Within r²SCAN + Landauer transport, the (110) BCC Nb/(111) FCC Ir stack (layers listed bottom to top, 5:6 commensurate supercell, up to 0.6% strain, close-packed directions misaligned by 19° between successive crystals) (remark: this method missed its lab check; an idealized interface) is found to have a Sharvin-corrected specific resistance of 0.786 fΩ m², a mean electron reflectance for upward incidence from the lower Nb of 59.2 %, a mean electron reflectance for downward incidence from the upper Ir of 60.0 % and a ballistic Landauer conductance per unit area of 0.7580 ×10¹⁵ S/m².